Task: estimate the r2SCAN molecular dynamics result for the recoil ejection of SiHF2 from the surface of Si(111), with one H on each top Si atom, then modified (added HF: 1.7 per nm²) (kick along the outward normal to the group SiHF2 as a whole, which has 1 Si-Si bond to the surface and whose Si lies 0.65 Å below the highest atom, 1.15 nm² cell at 0 K, one trajectory after a recoil of 4.473 eV).
Answer: rise of the SiHF2 (at 14.8 fs) 0.510 Å, rise of the SiHF2 (at 31.3 fs) 1.02 Å, rise of the SiHF2 (at 50.8 fs) 1.51 Å, rise of the SiHF2 (at 77.8 fs) 2.02 Å and rise of the SiHF2 (at 115.3 fs) 2.5 Å